DFT results

Calculations on an intermediate of the gas-phase ligand exchange CoCp2 + Al(CH3)3 → Co(CH3)Cp + Al(CH3)2Cp (doublet intermediate bearing both the old and the new bond) with PW6B95-D3(BJ)//ωB97X-D3(BJ) (remark: not checked against measurements) yield a H(298 K) − ΣH(free reactants, 298 K) of 18.3 kJ/mol.
Calculations on solid Al2(C12H18N2O2)(Me)4 (C12H18N2O2 has SMILES CC([O-])=CC(C)=NCCN=C(C)C=C(C)[O-]) (molecular solid crystallizing in P-1, primitive cell containing 1 formula unit) with r2SCAN+rVV10//rev-vdW-DF2 (remark: the same calculation in rev-vdW-DF2 missed its lab check on differences between like compounds; melting and decomposition are ignored; a very soft mode may overstate the entropy and pressure) yield a log10(p_vap/Pa) at 150 °C of -0.2, a log10(p_vap/Pa) at 200 °C of 1.9 and a log10(p_vap/Pa) at 250 °C of 3.6.
Calculations on the gas-phase dissociation Cu(dmap)2⁺ → Cu(dmap) + dmap⁺ (rearranged) (dmap: 1-dimethylamino-2-propoxo) with ωB97M-V//ωB97X-D3(BJ) (remark: not checked against measurements) yield a 0 K dissociation energy of 1.27 eV.
Calculations on a free-standing (0001) film of 7 cation layers cut from wurtzite (P63mc) AlN (2×2 cell, with 3 × (OH⁻ added on the positive face and H⁺ added on the negative face), doped with 1 Sc for Al per 33 Å² cell, dopants in the outermost cation layer at the polarization's negative face) with r2SCAN+rVV10 (remark: not checked against measurements) yield a mean change on doping in the bond vectors of cation layer 7, counted from the polarization's positive face of 0.15 Å.
Calculations on (100) cleavage with He occupying interstitial sites on the fracture plane in cubic Cu (space group Fm-3m) (He at the cleaved surface after relaxation, He areal density 3.92 nm⁻², i.e. 1 per 4 in-plane primitive cells, uncharged cell, interlayer spacing 1.79 Å at the cut) with r2SCAN (remark: the height means little) yield a He height above the topmost host atom of 3.83 Å.
Calculations on a substitutional Au atom next to interstitial vanadium in Si (charge 0, spin 1, about C3v symmetry, nucleus: Si with 4 Si at 2.32 to 2.42 Å and 1 V at 2.51 Å, 2.51 Å from the atom with the most spin, mean of 3 alike) with PBEsol on HSE06 geometries (remark: the isotropic part lacks core polarization) yield an isotropic ²⁹Si hyperfine parameter A_iso of 10.9 MHz and an anisotropic part b of the silicon-29 hyperfine interaction (where A∥ = a + 2b) of 1.06 MHz.
With r2SCAN ΔSCF on HSE06+D3(BJ) geometries, we obtain for an O atom (bonded to 2 Hf at 1.94 to 1.97 Å with an angle of 110°; 3.3 Å from the defect's centre; 1.3 Å into the amorphous HfO2 from the interface) at an O vacancy (charge 0; 4.2 Å into the amorphous HfO2 from the interface) in a stack of a-HfO₂ on monolayer WSe₂ (remark: atoms' shifts narrowly missed their lab check; one small model of the interface) a core-level shift (CLS) of O 1s from its mean binding energy inside the pristine (defect-free) amorphous HfO₂ of -1.34 eV.
Calculations on a Cl atom (in ClMoO2; bonded to Mo) of reacted MoO2Cl2 (split into ClMoO2 (on O and Y) and Cl (on Y)) on fluorinated bixbyite Y2O3(111), with 3.1 bridging F per nm² (coverage 0.52 per nm²) with r2SCAN on r2SCAN+rVV10 geometries (remark: other products may be lower) yield a Bader charge on Cl in the ground state of -0.49 e, a net Bader charge of the core-ionized chlorine atom, core-hole charge included of 0.13 e and a Bader electron gain ΔN of the adsorbate in response to core ionization (overestimates the transferred charge) of 0.27.
With HSE06, we obtain for oxygen vacancy with incorporated sulfur near the interface between amorphous Al₂O₃ and the amorphous InGaZn₄O₇ beneath it (within non-crystalline Al₂O₃, 0.2 Å from interface no. 1) (remark: one site in one model; a nearby site is lower; a lower state of another sort isn't counted; a lower structure may be missing; the passivant doesn't stay bonded at the defect; includes a wider rearrangement of the stack; not checked against measurements) a defect passivation reaction energy, orthorhombic S₈ chemical-potential reference, exothermic negative, EF at midgap of amorphous InGaZn₄O₇ of -0.22 eV and a passivation reaction energy (negative if exothermic) from H₂S, releasing H₂, Fermi level at mid-gap of amorphous InGaZn₄O₇ of 0.21 eV.
Calculations on vacancy-mediated Sb diffusion in hexagonal CW (space group P-6m2) (substituting for C, as a complex with a vacant C site) with optB86b-vdW on r2SCAN geometries (remark: not checked against measurements; activation energies built on it missed their lab check) yield a migration barrier within the (001) plane of 3.92 eV, an upper bound on the barrier to 3D long-range migration, Em of 5.58 eV and a highest saddle-point energy for solute jumps, relative to the most stable solute–vacancy pair of 3.92 eV.
With transition-state theory with Eckart tunneling on ωB97M-V//ωB97X-D3(BJ), we obtain for the protonolysis reaction SiBr₃OCH₃(g) + CH₃OH(g) → SiBr₂(OCH₃)₂(g) + HBr(g) (remark: this method missed its lab check on rates) a log10 of the high-pressure-limit rate constant (cm³ molecule⁻¹ s⁻¹) at 100 °C of -22.5, a log10 of the high-pressure-limit rate constant (cm³ molecule⁻¹ s⁻¹) at 200 °C of -20.9, a log10 of the high-pressure-limit rate constant (cm³ molecule⁻¹ s⁻¹) at 300 °C of -19.9 and a log10 of the high-pressure-limit rate constant (cm³ molecule⁻¹ s⁻¹) at 400 °C of -19.1.
With LAK on r2SCAN geometries, we obtain for an O atom (bonded to 3 In and 1 Zn; 2.86 Å from the defect) at an O vacancy holding one H (charge +1; as H on metal; the missing O was bonded to 2 In, 1 Ga and 1 Zn; nearest metals In at 2.0 Å, In at 2.1 Å, Ga at 2.7 Å, Zn at 2.9 Å and Zn at 3.0 Å) in amorphous phase of In-Ga-Zn-O with 3:2:1 cation stoichiometry (remark: such values missed their lab check; a learned potential made the glass; the sign means little, as η is near 1) a ¹⁷O C_Q of 2.78 MHz.
With PBEsol, we obtain for the band of the O-H stretch of weakly hydrogen-bonded OH bonded to Si (one mode per cell) at the reacting site before the step Si-O-H* + HfCl4 → Si-O-HfCl3* + HCl (earlier: SiCl4 binds at O-H and loses Cl as HCl, then H2O replaces the grafted group's Cl with OH, releasing HCl (three times)) on OH-terminated α-cristobalite SiO₂(101) with 4.9 single Si-OH groups per nm² (slab model with a cell area of 1.6 nm²) an average length of the bonds undergoing the stretching vibration of 0.977 Å.
Calculations on migration of the Hf interstitial in InP (path: the lowest for long-range travel, charge +4) with HSE06 (remark: the same calculation in r2SCAN missed its lab check) yield a lowest eigenvalue of the saddle-point elastic dipole tensor relative to the orientation-averaged ground state (positive for lattice expansion) of -3.9 eV, a middle eigenvalue of ΔP = P_saddle − ⟨P_ground state⟩, with ⟨ ⟩ the average over orientations (positive for lattice expansion) of 3.3 eV and a largest principal value of the saddle-point elastic dipole tensor relative to the orientationally averaged ground-state dipole tensor (positive for lattice expansion) of 3.3 eV.
With harmonic transition-state theory on optB88-vdW//rev-vdW-DF2, we obtain for dissociation of adsorbed AlH₂(CH₂CHCH₂) into AlH(CH₂CHCH₂)* and H* on Al-terminated Ni₂Al₃(10-11) (remark: the same calculation in rev-vdW-DF2 missed its lab check on barriers; the barrier may be too low, as DFT didn't follow the whole path) a log10 of the forward rate coefficient in s⁻¹ at 200 °C of 8.6, a log10 of the forward rate coefficient in s⁻¹ at 300 °C of 9.5, a log10 of the forward rate coefficient in s⁻¹ at 400 °C of 10.1, a log10 of the site-normalized backward rate constant in s⁻¹ at unit coverages, 300 °C of 6.2 and a log10 of the reactive sticking coefficient at 300 °C of 0.0.
Calculations on Al(N(CH3)2)2I adsorbed on Al/Cu-terminated θ-CuAl2(101) with rev-vdW-DF2 yield a shortest Al-Cu distance (adsorbate Al, surface Cu) of 2.39 Å, a shortest Al-Al bond length at the adsorbate/surface interface of 2.84 Å, a shortest N-Al distance (adsorbate N, surface Al) of 1.99 Å, a maximum Al-N bond length within the adsorbate of 2.00 Å, a maximum C-N bond length within the adsorbate of 1.49 Å and an Al–I bond length in the adsorbate of 2.55 Å.